With r2SCAN+rVV10, we obtain for a neutral missing N atom (next to 4 Cr, 1 Ti and 1 Zr) in CrTiZrN3 [No. 107] (30-atom cell) an average DOS within approximately ±0.4 eV of the Fermi level of 0.353 states/eV per atom, a DOS spin polarization near EF of -18.54 %, a net μ_spin per cell of 11.79 μ_B and a largest on-site spin moment of 2.580 μ_B.
With r2SCAN meta-GGA, we obtain for HfTa7C8 [No. 10] a lattice constant a of 5.487 Å, a b of 3.170 Å and a lattice constant c of 10.51 Å.
With GGA-PBEsol, we obtain for Sr4Au2O [No. 139] a calculated electronic band gap of 0.0 eV.
With GAM, we obtain for a slab cut parallel to the (110) plane of MgSc3Pd2 (about 12 Å thick, with Zn for the outermost Mg) a vacuum work function of 3.4 eV.
Calculations on NaTbS2 [No. 166] with GGA-PBEsol yield a lattice constant a of 3.953 Å, a lattice constant c of 19.71 Å, a theoretical density of 4.594 g/cm^3, a mean nearest-neighbor separation of 2.772 Å and a closest atom–atom distance of 2.729 Å. When it is measured, a = 3.989, c = 19.87 Å (α-NaFeO2 type, X-ray diffraction).
Calculations on In substituting for Hg in Li2HgBr4 [P-42m] (1 in 4) with PBEsol+D3(BJ) (remark: doubtful: it includes the strain energy of another functional's geometry) yield a ΔE_sub of -0.1 eV.
With r2SCAN meta-GGA, we obtain for the (10-10) surface of Bi2AsTe [R-3m] (3.9 Å film) (remark: doubtful) a vacuum work function of 4.8 eV.
With DFT-LDA, we obtain for a Zr-for-vanadium substitution (site 3 of 5) in V9Mo2 [No. 12] (11.1% Zr) an average DOS within approximately ±0.4 eV of the Fermi level of 1.366 states/eV per atom.
Calculations on a neutral missing N atom (next to 2 Mo and 4 W) in ordered W0.5Mo1.5N [No. 115] (24-atom cell) with r2SCAN+SOC yield an average DOS within approximately ±0.4 eV of the Fermi level of 0.578 states/eV per atom.
Calculations on ordered SrSi0.75Ge0.25F [No. 6] with r2SCAN meta-GGA yield an average volume per atom of 20 Å^3/atom.
Calculations on a two-dimensional crystal of Te2SeO7 [No. 31] (2 layers) with rVV10 yield a hole eff. mass (directional harmonic avg.) of 1.516 m₀.
Calculations on Sr2HgAsSb (100) [No. 36] (4.6 Å film) with HSE06 hybrid DFT yield a calculated minimum direct energy gap of 0.684 eV.
Calculations on an As-for-N substitution (site 2 of 3) in Ba2VN3 [No. 64] (1 in 12) with r2SCAN meta-GGA yield a ΔE_sub of 0.9 eV.
With GGA-PBEsol, we obtain for the (110) surface of Rb2PdF3Cl [Amm2] (3.5 Å film) a calculated minimum direct energy gap of 2.111 eV.
Calculations on K2AgVS4 (010) [No. 70] (9.6 Å film) with r2SCAN meta-GGA yield a calculated minimum direct energy gap of 0.772 eV.
With DFT-LDA, we obtain for NbPdSi (10-10) [No. 189] (9.2 Å film) (remark: doubtful: it includes the strain energy of another functional's geometry) a surface energy γ of 2.5 J/m2.
Calculations on a neutral Sb vacancy (site 2 of 2) in In7P2As2Sb3 [I-4m2] (28-atom cell) with HSE06 hybrid DFT yield a calculated highest occupied to lowest unoccupied eigenvalue gap of 0.000 eV.
Calculations on Sr2P (11-20) [No. 166] (8.8 Å film) with MS-B86bl yield an E_vac − E_CBM of 2.2 eV.
Calculations on a (001) film of FeCo6Ni2 (about 10 Å thick (on the ordered crystal's own axes)) with DFT-LDA yield an average DOS within approximately ±0.2 eV of the Fermi level of 1.296 states/eV per atom, a DOS spin polarization near EF of -62.01 % and a largest on-site spin moment of 2.353 μ_B.
With BEEF-vdW, we obtain for BaMg2Au (001) [No. 63] (12.6 Å film) an average DOS within approximately ±0.2 eV of the Fermi level of 0.627 states/eV per atom.
With HSE06 hybrid DFT, we obtain for BaCdOS [No. 186] a calculated electronic band gap of 3.0 eV.
Calculations on ordered Mg0.25Zn0.75Se0.75Te0.25 (11-20) [No. 160] (10.3 Å film) with rMS-RPBEl (remark: doubtful: it includes the strain energy of another functional's geometry) yield a surface energy γ of 0.2 J/m2.
With AM05, we obtain for Rh4CuNiAl6 [No. 12] (remark: doubtful: the cells may differ in a second way, such as a distortion that only some of them made, so their differences needn't come from the stated change) an average DOS within approximately ±0.4 eV of the Fermi level of 0.396 states/eV per atom.
Calculations on Rh3BSn (101) [No. 127] (10.2 Å film) with HSE06 hybrid DFT yield a calculated electronic band gap of 0.0 eV.